DFT results

Zr5TaGe4 [P4/m], silicon dopant on a germanium site, substituted fraction x = 1/12 / DFT (PBEsol) / density of states N(E) averaged over approximately EF ± 0.4 eV: 0.620 states/eV per atom
MnCo5Zn2 [I4/mmm], (100) surface, 6.0 Å film / DFT (PBEsol) / mean NN distance: 2.376 angstrom / slab thickness between the outermost nuclei: 4.358 angstrom / shortest nearest-neighbor distance: 2.333 angstrom
Mg3Y3Rh2Zn [P31m], neutral magnesium vacancy, 27-site supercell / r2SCAN meta-GGA / average nearest-neighbor outward relaxation at the defect site: -0.261 angstrom / maximum change in position of a host atom: 2.626 angstrom
In5Al [Cmmm], neutral Al vacancy, 36-atom cell, Al-rich / r²SCAN+SOC (remark: doubtful: the cells may differ in a second way, such as a distortion that only some of them made, so their differences needn't come from the stated change) / E_f: -0.55 eV
Sr2AsI [R-3m], (11-20) facet, 9.1-Å-thick slab / HISS / calculated electronic band gap: 1.82 eV
CsPtF6, (11-20)-cut slab, slab thickness of about 8 Å, indexed in the ordered cell, F atoms nearest the surface replaced with Cl / r2SCAN meta-GGA / work function: 7.36 eV
Ta5Nb2MoC8 [C2/m] / r²SCAN+D3(BJ) / density of states N(E) averaged over approximately EF ± 0.4 eV: 0.319 states/eV per atom
La2BiTe [R-3m], (11-20) facet, 4.6-Å-thick slab / r²SCAN+D4 / density of states N(E) averaged over approximately EF ± 0.2 eV: 0.758 states/eV per atom
TaAlSi [P3212], (0001) facet, 9.0-Å-thick slab / MS-B86bl / calculated electronic band gap: 0.00 eV
KLaSSe [R3m] / PET-MAD-S 1.6 (machine-learned potential) (remark: without LO-TO splitting) / highest-frequency Γ mode without LO–TO splitting: 213 1/cm
SnSi3C [Imm2], (010) facet, 3.8-Å-thick slab / r2SCAN meta-GGA / mean NN distance: 2.204 angstrom / slab thickness between the outermost nuclei: 3.764 angstrom / shortest nearest-neighbor distance: 1.991 angstrom
Zr3MnAl3Si2 [P-62m], (10-10) facet, 5.7-Å-thick slab / r2SCAN meta-GGA / density of states N(E) averaged over approximately EF ± 0.2 eV: 0.574 states/eV per atom